Calculated properties

Within r²SCAN+D3(BJ), a sheet of GaS (space group P63mc) (3 layers) is found to have an ionization potential of 6.06 eV. When GaS (P63/mmc) is measured, the ionisation energy is 6.5 eV. The (100) surface plane of orthorhombic SnGeO4 (space group Cmmm, no. 65) (film thickness 9.7 Å) was studied in WC, where its ionization potential equals 7.66 eV. Within PBE, the (11-20) surface plane of LiNbO3-type MgSiO3 (film thickness 9.8 Å) is found to have an ionization potential of 6.46 eV. The (10-10) surface plane of lonsdaleite (C) (space group P6_3/mmc, no. 194) (4.4 Å film with H-terminated surfaces) was studied in PBE0@PBE, where its ionization potential equals 4.60 eV.